1. Mg3MnScN4 [P21/m]: r2SCAN meta-GGA heat of formation -1.07 eV per atom
2. calcium copper oxide (CaCu2O2) [I4_1/amd, tetragonal]: r²SCANh heat of formation -1.56 eV per atom
3. Si(CN2)2 (silicon dicarbodiimide) [Pn-3m, cubic]: r²SCAN+rVV10 heat of formation -0.20 eV per atom
4. scandium zirconium sulfide (Sc8Zr3S13) [P-1, triclinic]: r²SCAN+rVV10 heat of formation -2.12 eV per atom
5. AlCaN7Si4 [P6_3mc, hexagonal]: r2SCAN meta-GGA heat of formation -1.35 eV per atom
6. Ag2GeHgTe4 [I-4, tetragonal]: r²SCAN+D4 heat of formation -0.11 eV per atom
7. aluminum boride (Al2B5) [Pmmm, orthorhombic], non-spin-polarized: r2SCAN meta-GGA heat of formation -0.01 eV per atom
8. CaCO3 [P21/c]: r2SCAN meta-GGA heat of formation -2.15 eV per atom; vs measured: CaCO3 (R-3c): formation enthalpy = -1206.9 kJ/mol (298 K)
9. gold indium tin silicide (Au2InSn2Si3) [P3m1, trigonal]: r2SCAN meta-GGA heat of formation 0.09 eV per atom
10. lithium tantalum oxide (LiTa6O6) [P4/mmm, tetragonal]: r2SCAN meta-GGA heat of formation -1.98 eV per atom
11. bismuth aluminum oxide (BiAl3O6) [R-3, rhombohedral]: r²SCAN+rVV10 heat of formation -2.80 eV per atom
12. Lu2Co15Ru2 intermetallic [P6_3/mmc, hexagonal]: r2SCAN meta-GGA heat of formation -0.07 eV per atom
13. TeO (tellurium monoxide) [P4_2/mnm, tetragonal]: r²SCAN+rVV10 heat of formation -0.68 eV per atom
14. Mn2WO7 [P-1]: r²SCAN+U+rVV10 heat of formation -1.94 eV per atom
15. AgCo(SeO3)2 [R3]: r²SCAN+U heat of formation -0.80 eV per atom
16. iron tantalum nitride (FeTa3N6) [Ia-3, cubic]: r2SCAN meta-GGA heat of formation -0.96 eV per atom
17. scandium bromide (Sc2Br3) [C2/m, monoclinic]: r²SCAN+rVV10 heat of formation -1.62 eV per atom
18. KCN (potassium cyanide) [P4mm, tetragonal]: r2SCAN meta-GGA heat of formation -0.33 eV per atom; vs measured: KCN (Fm-3m): formation enthalpy = -113 kJ/mol (298 K)
19. Zr2GeN4 [P2/m]: r2SCAN meta-GGA heat of formation -1.12 eV per atom
20. AuCuO4Se [P-1, triclinic]: r²SCAN+rVV10 heat of formation -0.56 eV per atom
21. FFeO3Ti [P2_1, monoclinic]: r²SCAN+U heat of formation -2.70 eV per atom
22. AgBSe3Zn [Pc, monoclinic]: r²SCAN+rVV10 heat of formation -0.35 eV per atom
23. C2CrMg2N2Zr [P6_3/mmc, hexagonal]: r2SCAN meta-GGA heat of formation -0.75 eV per atom
24. scandium carbide (Sc5C2) [P-3m1, trigonal], non-spin-polarized: r2SCAN meta-GGA heat of formation -0.49 eV per atom
25. FeGe2 (iron digermanide) [Pmmm, orthorhombic]: r2SCAN meta-GGA heat of formation 0.14 eV per atom
26. FeLaO6RuSr [P2_1, monoclinic]: r2SCAN meta-GGA heat of formation -2.41 eV per atom
27. strontium indium aluminum oxide (Sr2InAlO5) [Ima2, orthorhombic]: r2SCAN meta-GGA heat of formation -2.82 eV per atom
28. zinc titanium oxide (Zn4TiO5) [P-6m2, hexagonal]: r²SCAN+U heat of formation -1.83 eV per atom
29. zinc indium silicide (Zn3InSi) [P3, trigonal]: r2SCAN meta-GGA heat of formation 0.07 eV per atom
30. Mg3Co3In4 intermetallic [Im-3m, cubic]: r2SCAN meta-GGA heat of formation 0.11 eV per atom
31. zirconium tin oxide (Zr2SnO6) [P2_1/c, monoclinic]: r²SCAN+rVV10 heat of formation -3.16 eV per atom
32. Ga2Sb2Se3 [R3m, rhombohedral]: r²SCAN+D4 heat of formation -0.32 eV per atom